Calculated properties

Crystal & Case & Functional & Remark & Result \\
\hline
W at the Σ9 (114)[1-10] symmetric tilt grain boundary in bcc Mo & substituting for Mo, 1.19 solute atoms per nm² & PBEsol + Landauer transport & the same calculation in r2SCAN missed its lab check on pure metals' clean boundaries; the solute hardly binds there; the solute's site lies off the boundary plane; may not be converged & specific resistance added to the clean boundary's 0.003 fΩ m²; specific resistance 0.842 fΩ m²; mean electron reflection probability 51.7 %; Landauer conductance per area 0.6136 ×10¹⁵ S/m² \\
fcc Cu Σ11 (113)[1$\bar{1}$0] symmetric tilt GB with H at the boundary & interstitial impurity, 4.72 impurity atoms per nm² & PBEsol + Landauer transport & the same calculation in r2SCAN missed its lab check on pure metals' clean boundaries & specific resistance added to the clean boundary's 0.0884 fΩ m²; specific resistance 0.153 fΩ m²; mean electron reflection probability 14.9 %; Landauer conductance per area 0.9680 ×10¹⁵ S/m² \\
Cu solute at the (11$\bar{2}$3)[1$\bar{1}$00] STGB in hcp Ru & substitutional (Ru replaced), solute loading 3.63 atoms per nm² & r2SCAN + Landauer transport & this method missed its lab check on pure metals' clean boundaries; may not be converged & specific resistance added to the clean boundary's -0.018 fΩ m²; specific resistance 0.631 fΩ m²; mean electron reflection probability 52.4 %; Landauer conductance per area 0.8293 ×10¹⁵ S/m² \\
fcc Rh Σ11 (113)[1$\bar{1}$0] symmetric tilt GB with S at the boundary & interstitial impurity, 2.78 impurity atoms per nm² & r2SCAN + Landauer transport & this method missed its lab check on pure metals' clean boundaries; may not be converged & specific resistance added to the clean boundary's 0.12 fΩ m²; specific resistance 0.314 fΩ m²; mean electron reflection probability 42.5 %; Landauer conductance per area 1.356 ×10¹⁵ S/m² \\
fcc Ir Σ5 (210)[001] symmetric tilt grain boundary with Sn segregant & substitutional (Ir replaced), solute loading 3.03 atoms per nm² & LAK + Landauer transport & the same calculation in r2SCAN missed its lab check on pure metals' clean boundaries; may not be converged & specific resistance added to the clean boundary's 0.189 fΩ m²; specific resistance 0.674 fΩ m²; mean electron reflection probability 57.6 %; Landauer conductance per area 0.8552 ×10¹⁵ S/m² \\
interstitial C at the Σ3 (112)[1-10] symmetric tilt grain boundary in L12 Al3Sc & 0.61 solute atoms per nm² & PBEsol + Landauer transport & the same calculation in r2SCAN missed its lab check on pure metals' clean boundaries; may not be converged & specific resistance added to the clean boundary's 0.090 fΩ m²; specific resistance 1.83 fΩ m²; mean electron reflection probability 50.8 %; Landauer conductance per area 0.2779 ×10¹⁵ S/m² \\
Al-on-Ni substitutional defect at a CsCl-type NiAl asymmetric grain boundary (Σ27, 35.4°, (1 $\bar{4}$ 1)/($\bar{1}$1 $\bar{4}$ 5)) & lowest-energy of the configurations sampled, 7.66 antisite atoms nm⁻² & r2SCAN + Landauer transport & this method missed its lab check on pure metals' clean boundaries; includes any change in the boundary's own structure; may depend on the cell's size & specific resistance added to the clean boundary's 0.541 fΩ m² \\
substitutional Cl on the Ru site of the Σ9(221)[1$\bar{1}$0] symmetric tilt grain boundary in CsCl-type RuAl & 1.25 solute atoms/nm² & LAK + Landauer transport & the same calculation in r2SCAN missed its lab check on pure metals' clean boundaries; may not be converged & specific resistance added to the clean boundary's 0.349 fΩ m²; specific resistance 1.25 fΩ m²; mean electron reflection probability 63.2 %; Landauer conductance per area 0.5059 ×10¹⁵ S/m² \\
Ru substituting for Si at the Σ11 (113)[1-10] symmetric tilt grain boundary in fluorite CoSi2 & 1.07 solute atoms per nm² & PBEsol + Landauer transport & the same calculation in r2SCAN missed its lab check on pure metals' clean boundaries; may not be converged & specific resistance added to the clean boundary's 0.020 fΩ m²; specific resistance 1.89 fΩ m²; mean electron reflection probability 60.5 %; Landauer conductance per area 0.3199 ×10¹⁵ S/m² \\